Computed values

Cu₂ZnMgN (space group P4/mmm, no. 123) | MACE-MPA-0 (machine-learned potential) (remark: doubtful: it relaxed to a cell whose proportions differ from the given one's by over 8%) | G_Hill: 20.06 GPa | E_Hill: 55.98 GPa | elastic stiffness coefficient c11: 153.2 GPa | elastic stiffness coefficient c12: 79.38 GPa | elastic stiffness coefficient c13: 67.79 GPa | elastic stiffness coefficient c33: 95.85 GPa
BaNi2Si (space group P63/mmc) | MACE-MPA-0 (machine-learned potential) | G_Hill: 30.35 GPa | E_Hill: 80.04 GPa | elastic stiffness coefficient c11: 157.4 GPa | elastic stiffness coefficient c12: 65.83 GPa | elastic stiffness coefficient c13: 29.37 GPa | elastic stiffness coefficient c33: 116.0 GPa
GaPt₆Pd₂ (space group Imm2, no. 44) | PET-MAD-S 1.6 (machine-learned potential) | G_Hill: 46.36 GPa | E_Hill: 129.3 GPa | VRH Poisson's ratio: 0.394 | longitudinal acoustic velocity (polycrystalline average): 3.861 km/s | polycrystalline shear wave velocity: 1.614 km/s | θD from the mean sound velocity: 220.1 K
NiPtCoMn₃ (space group P4mm, no. 99) | SevenNet-l3i5 (machine-learned potential) | G_Hill: 53.85 GPa | E_Hill: 142.6 GPa | elastic stiffness coefficient c11: 187.0 GPa | elastic stiffness coefficient c12: 140.3 GPa | elastic stiffness coefficient c13: 108.7 GPa | elastic stiffness coefficient c33: 150.7 GPa
Cu₆MnMo (space group P6̄m2, no. 187) | MACE-MPA-0 (machine-learned potential) (remark: not the ground state) | G_Hill: 42.45 GPa | E_Hill: 115.8 GPa | elastic stiffness coefficient c11: 192.8 GPa | elastic stiffness coefficient c12: 132.2 GPa | elastic stiffness coefficient c13: 93.55 GPa | elastic stiffness coefficient c33: 255.4 GPa
Ir₂Ti (space group Fd3̄m, no. 227) | PET-MAD-S 1.6 (machine-learned potential) | G_Hill: 107.9 GPa | E_Hill: 284.4 GPa | relative energy vs. the Cmmm polymorph: 415.6 meV atom⁻¹ | VRH Poisson's ratio: 0.318 | longitudinal acoustic velocity (polycrystalline average): 5.176 km/s | polycrystalline shear wave velocity: 2.674 km/s
NiCeSi (space group P6₃/mmc, no. 194) | SevenNet-0 (machine-learned potential) | G_Hill: 14.87 GPa | E_Hill: 42.59 GPa | elastic stiffness coefficient c11: 135.8 GPa | elastic stiffness coefficient c12: 123.2 GPa | elastic stiffness coefficient c13: 82.56 GPa | elastic stiffness coefficient c33: 113.8 GPa
CdZrN2 (space group I41/amd), on the lattice of MgZrN2 | PBEsol | G_Hill: 113.3 GPa | E_Hill: 303.4 GPa | elastic stiffness coefficient c11: 550.2 GPa | elastic stiffness coefficient c12: 213.1 GPa | elastic stiffness coefficient c13: 215.8 GPa
Ag8Fe (space group I4/mmm) | EAM (force field) (remark: not the ground state) | G_Hill: 37.27 GPa | E_Hill: 101.0 GPa | elastic stiffness coefficient c11: 175.4 GPa | elastic stiffness coefficient c12: 68.84 GPa | elastic stiffness coefficient c13: 102.1 GPa | elastic stiffness coefficient c33: 145.4 GPa
LiCd2InTe4 (space group I-42m) | PET-OMAD-S (machine-learned potential) | G_Hill: 12.53 GPa | E_Hill: 33.03 GPa | elastic stiffness coefficient c11: 40.18 GPa | elastic stiffness coefficient c12: 24.54 GPa | elastic stiffness coefficient c13: 24.93 GPa | elastic stiffness coefficient c33: 42.20 GPa
Fe7Ni (space group Pmmm) | PET-OMat-S (machine-learned potential) | G_Hill: 71.24 GPa | E_Hill: 182.9 GPa | VRH Poisson's ratio: 0.284 | longitudinal acoustic velocity (polycrystalline average): 5.397 km/s | polycrystalline shear wave velocity: 2.965 km/s | θD from the mean sound velocity: 435.7 K
Sc₃PSe₂ (space group C2/c, no. 15) | MACE-MPA-0 (machine-learned potential) | G_Hill: 50.59 GPa | E_Hill: 123.8 GPa | VRH Poisson's ratio: 0.224 | longitudinal acoustic velocity (polycrystalline average): 5.616 km/s | polycrystalline shear wave velocity: 3.350 km/s | θD from the mean sound velocity: 407.5 K